Calculated properties

Within r2SCAN+rVV10, wurtzite GaN with Sc on 16.7% of the cation sites (stress-free, one quasi-random Ga40Sc8N48 cell) is found to have a mean Bader charge of Ga of 1.65 e, a mean Bader charge of Sc of 1.90 e and a mean Bader charge of N of -1.69 e.